Simulation summary

With HSE06, we obtain for Ni3 Si2 Ti1 (C2/m, no. 12) a density of states within about 0.4 eV of the Fermi level of 0.405 states/eV per atom.
Calculations on Sc4TiMnPt6 (P-3m1) (on the lattice of Sc4TiMnNi6) with BEEF-vdW yield a density of states within about 0.4 eV of the Fermi level of 0.700 states/eV per atom, a spin polarisation near the Fermi level of -2.96 % and a largest spin moment on one atom of 2.676 μB.